First-principles data

At the LAK level, MoAg4 (I4/m) (remark: doubtful: it includes the strain energy of another functional's geometry) shows a heat of formation of 0.50 eV/atom.

At the PBEsol level, GaScRbF7 (Amm2) (-2.4% strain applied along the [001] axis) shows a theoretical band-gap energy of 4.94 eV.

According to SCAN, Al4B3P3As4 (R3m) (-0.75% strain applied along the [0001] axis) has a directionally averaged hole effective mass (harmonic mean) of 0.296 mₑ.

According to PBEsol, ZnCdMg2S4 (P3m1) has a theoretical band-gap energy of 1.85 eV.

At the PBEsol+SOC level, Ga2Al4P5As (P3m1) (-4.5% biaxial strain in the (0001) plane) shows a theoretical band-gap energy of 0.44 eV.

According to HSE06, Ga4Mn3PdY2 (P-4m2) has a heat of formation of -0.47 eV/atom.

According to BLYP, Y2Si2O7 (Fd-3m) has a theoretical lowest direct band-gap energy E_dir of 5.067 eV.

According to PBEsol, NbCu3Al (Cmcm) (+1.5% uniaxial strain along [001], other dimensions held) has a theoretical band-gap energy of 0.00 eV.